First-principles data

With HISS, we obtain for a neutral Ni vacancy in MgNi in P63/mmc (36-atom cell) an electronic density of states near the Fermi level (within about 0.4 eV) of 0.399 states/eV per atom.
Calculations on Au₄Zn(101̄1) surface in R3̄m, #166 (slab thickness = 7.5 Å) with hybrid DFT (HSE06) yield a vacuum work function of 4.71 eV.
Calculations on Zr2Ge in P4/nmm with DFT (LDA) yield a computed electronic band gap of 0.00 eV.
Calculations on a Se substitutional on P (SeP) (site 1 of 2) in ordered AlP₀.₅As₀.₂₅Sb₀.₂₅ in I4̄, #82 (1-in-8 replacement) with DFT (r2SCAN) yield a lattice parameter along the a axis of 5.714 Å, a unit-cell parameter c of 11.37 Å, an avg. dopant–NN distance (4 neighbors) of 2.546 Å and a relative variation of the volume per atom of 0.521 %.
Calculations on a Ga substitutional on Si (GaSi) (next to 6 Pt and 3 Ti) in Ti₃Pt₄Si₄ in C2/m, #12 (1-in-12 replacement) with DFT (PBEsol) yield an electronic density of states near the Fermi level (within about 0.4 eV) of 0.550 states/eV per atom.
With DFT (PBEsol), we obtain for a neutral Cr-on-Mn antisite defect (CrMn) in MnCr₂Se₄ in P1̄, #2 (28-atom simulation cell) a total spin magnetic moment of the cell of 1 Bohr magnetons and a largest local spin magnetic moment μ_spin of 3.881 Bohr magnetons.
Calculations on Fe substituting for Ni in MgNi2P2 in I4/mmm (1 in 10) with DFT (PBEsol) yield a substitution energy E_sub of -0.04 eV.
With DFT (r2SCAN), we obtain for a Se substitutional on Te (Se_Te) in V₃Te₂ in I4/mmm, #139 (1-in-10 replacement) an electronic density of states near the Fermi level (within about 0.4 eV) of 0.681 states/eV per atom.
Calculations on the (100) surface of ScCuB in Cmcm (3.4 Å film) with PET-MAD-S 1.6 (machine-learned potential) yield a surface energy γ of 2.20 J/m².
Calculations on a Na substitutional on Ta (NaTa) (site 1 of 2) in SrTa₄O₁₁ in P6₃22, #182 (1-in-8 replacement) with MACE-MPA-0+D3(BJ) (machine-learned potential) yield a substitution energy E_sub of 12.97 eV.
With r2SCAN+SOC, we obtain for Hf₂Ti₃CN₄(110) surface in I4mm, #107 (slab thickness = 4.4 Å) a vacuum work function of 2.94 eV.
Calculations on CaLa₂ZrO₆(112̄0) surface in R3̄, #148 (slab thickness = 11.9 Å) with HISS+SOC yield a computed electronic band gap of 5.39 eV.
With hybrid DFT (HSE06), we obtain for CaYO₂Cl in C2/m, #12 a computed min. direct gap of 5.549 eV.
Calculations on ordered In₀.₄Al₀.₆P₀.₆As₀.₄ in Cm, #8 with DFT (PBEsol) yield a ΔEf of -0.39 eV per atom.
With DFT (PBEsol), we obtain for an In substitutional on vanadium (In_V) (4-fold site) in Sc₂VO₅ in I4̄, #82 (1-in-5 replacement) a substitution energy E_sub of 2.70 eV.
With DFT (LDA), we obtain for a 2D sheet of alpha-dibismuth tritelluride (2 layers thick) an E_vac − E_CBM of 4.72 eV. In experiments on Bi2Te3 (R-3m), the electron affinity is 5.2 eV.